First-principles data

CaZnF4 (Cmmm), Ag substituting for Ca, 1 in 4 by DFT-LDA => net magnetic moment of the simulation cell (spin only) 1 μ_B, largest atomic spin magnetic moment 0.530 μ_B
MgZn3O4 (P3m1), N substituting for O (site 1 of 4), 1 in 16 by HSE06 hybrid DFT (remark: doubtful) => net magnetic moment of the simulation cell (spin only) 1 μ_B
AlScO$_{3}$ perovskite (Pnma), As dopant on an O site (site 1 of 2), 8.33% As-doped by WC (remark: doubtful) => net magnetic moment of the simulation cell (spin only) 0.500 μ_B, largest atomic spin magnetic moment 0.156 μ_B
GeSiN$_{2}$O (Cc), Al dopant on a Ge site, 16.7% Al-doped by DFT-LDA => net magnetic moment of the simulation cell (spin only) 0.964 μ_B, largest atomic spin magnetic moment 0.122 μ_B
ordered Sn$_{0.2}$Si$_{0.8}$C (P3m1), P dopant on a C site (site 3 of 5), 1/15 substitution by PBE+D3 (remark: doubtful) => net magnetic moment of the simulation cell (spin only) 0.000 μ_B, largest atomic spin magnetic moment 0.000 μ_B
GeSn3PO7 (Pmm2), far pair by SCAN => net magnetic moment of the simulation cell (spin only) 2 μ_B, largest atomic spin magnetic moment 0.406 μ_B
CrLiO$_{2}$ (C2/m), neutral Cr-on-Li antisite, supercell size: 32 atoms by WC (remark: doubtful: the moment doesn't fit the electron count, so bands are partly filled on this k-mesh) => net magnetic moment of the simulation cell (spin only) 4.142 μ_B, largest atomic spin magnetic moment 3.546 μ_B
ordered KTa$_{0.5}$Nb$_{0.5}$O$_{3}$ (P4/mmm), neutral O self-interstitial, supercell size: 30 atoms by r2SCAN meta-GGA => net magnetic moment of the simulation cell (spin only) 2 μ_B, largest atomic spin magnetic moment 1.345 μ_B